Calculated properties

When Lu2Ni21B6 [Fm-3m] is calculated with DFT-PBE, the energy of formation is -0.4 eV/atom.

We ran PBE+D3 on Hg4ZnTe5 [I-4m2] and found that its energy of formation is -0.1 eV/atom.

We ran AM05 on W2MoN3 [P3m1] and found that its energy of formation is -0.4 eV/atom.

We ran PBE+U on RbMn2F6 [Imma] and found that its energy of formation is -3.0 eV/atom.

When NbRuIrCo [Pmmm] is calculated with MACE-MPA-0 (machine-learned potential), the energy of formation is -0.3 eV/atom.

We ran DFT-PBEsol on TaNbMn4 [F-43m] and found that its energy of formation is -0.2 eV/atom.

We ran DFT-PBEsol on lead hafnium oxide [I4/m] (remark: doubtful: it includes the strain energy of another functional's geometry) and found that its energy of formation is -2.7 eV/atom.

We ran PET-MAD-S 1.6 (machine-learned potential) on AuInS2 [P3m1] and found that its energy of formation is -0.4 eV/atom.

When Hf2ZrNbO8 [Pmm2] is calculated with DFT-PBEsol, the energy of formation is -3.3 eV/atom.

When Nb2WMoS8 [Cm] is calculated with DFT (LDA) (remark: doubtful: it includes the strain energy of another functional's geometry), the energy of formation is -1.2 eV/atom.

We ran r2SCAN+rVV10 on CdI2-type nickel ditelluride (remark: doubtful: it includes the strain energy of another functional's geometry) and found that its energy of formation is -0.2 eV/atom. Experimentally, it has a formation enthalpy of -21 kcal/mol (298 K).

When Sr2HfZrO6 [P4/mmm] is calculated with DFT-r2SCAN, the energy of formation is -3.6 eV/atom.

When Ba2SrHf3O9 [P4/mmm] is calculated with DFT-PBE, the energy of formation is -3.3 eV/atom.

When MoTi2Cr2N5 [R3m] is calculated with DFT-PBEsol (remark: doubtful: it includes the strain energy of another functional's geometry), the energy of formation is -1.3 eV/atom.

We ran DFT-r2SCAN on ScCd4 [I4/m] (remark: doubtful: it includes the strain energy of another functional's geometry) and found that its energy of formation is -0.1 eV/atom.

We ran PET-MAD-S 1.6+D3(BJ) (machine-learned potential) on Cd4Mg2S5Te [P3m1] and found that its energy of formation is -1.0 eV/atom.